Crystal & Symmetry & System & Functional & Remark & Result \\
\hline
HfTiSi2 & P21/m & - & optB86b-vdW & - & DOS near E_F (about ±0.2 eV) 0.275 states/eV per atom \\
C40 niobium disilicide(0001) surface & P6422 & 11.0 Å thick & r2SCAN & doubtful: it includes the strain energy of another functional's geometry & E_surf 2.41 J/m^2 \\
magnesium monosulfide & P63mc & - & r2SCAN & - & calculated largest spacing between adjacent energy levels near the Fermi level 4.142 eV; calculated E_LUMO − E_HOMO 4.142 eV \\
TiNbAlC & P-6m2 & neutral Ti vacancy (V_Ti), biaxial ε_∥ = +0.5% on (0001), 32 atoms/cell & PBEsol & - & average outward displacement of the defect's nearest neighbors 0.074 Å; largest displacement magnitude among host-lattice atoms 0.077 Å \\
SnGeTe2(010) surface & Cm & 6.4 Å thick & HSE06 & - & calculated smallest valence-to-conduction band gap at the same k-point 0.772 eV \\
InBP2 & - & (11-20) surface slab, film thickness ~7 Å, plane indexed on the ordered lattice & LDA & - & EA 4.53 eV \\
YbMg2Bi2 & P-3m1 & neutral Mg vacancy (V_Mg), -1.2% biaxial (0001) strain, 30-atom supercell, elemental reference states & MACE-MPA-0 (machine-learned potential) & - & ΔE_f 1.37 eV \\
MgScGaO4 & R3m & - & SevenNet-0 (machine-learned potential) & - & cell volume per atom 11.6 Å3/atom \\